Computed values

Formula  Symmetry  Case  Theory  Result
silver cadmium aluminum sulfide AgCd2AlS4  Pmn21  neutral Ag vacancy defect  r²SCAN+rVV10  total magnetic moment change ΔM upon vacancy formation 0.00 Bohr magnetons
copper magnesium manganese oxide Cu2Mg22MnO28  C2/m  -  r²SCAN+U  mean atomic volume 9.7 Å3/atom
Tb(SH)3  P63/m  (12-30) surface  r2SCAN meta-GGA  surface energy σ 0.14 J m⁻²
CuAs2O4  P42/mbc  (210) surface  r²SCAN+U  surface energy σ 0.21 J m⁻²
Ba4CaH4(CN2)3  P4/mbm  -  r2SCAN meta-GGA  total magnetic moment per atom 0.00 μB/atom
magnesium iron oxide MgFe5O9  P-1  -  r²SCAN+U  calculated band gap 0.48 eV
CsCuThSe2S  Cmcm  (011) facet  r2SCAN meta-GGA  surface energy σ 0.45 J m⁻²
MgTi2O2(AsO4)2  P21/c  -  r²SCAN+rVV10  wavenumber of the most intense Raman band in the region above 50 cm⁻¹ 682 1/cm; Raman efficiency of the most intense line above 50 cm⁻¹ 1028.0 10⁻⁹ per cm and steradian; total Raman scattering efficiency above 50 cm⁻¹ (excluding LO modes) 2437.4 10⁻⁹ per cm and steradian; integrated intensity of the strongest Raman mode normalized to the total spectral area 42 %; highest Γ-point phonon frequency without LO–TO splitting 988 1/cm
Ta3Nb2O11ClF  Pmmn  -  r²SCAN+D4  total magnetic moment per atom 0.00 μB/atom
Fe2MnSi  Fm-3m  (331) surface  r2SCAN meta-GGA  surface energy σ 2.50 J m⁻²
strontium zirconium fluoride Sr5Zr3F22  P21212  -  r2SCAN meta-GGA  total magnetic moment per atom 0.00 μB/atom
Ti-Cu-Ag compound TiCuAg2  P4/nmm  -  r2SCAN meta-GGA  γ (most stable face and termination) 1.01 J m⁻²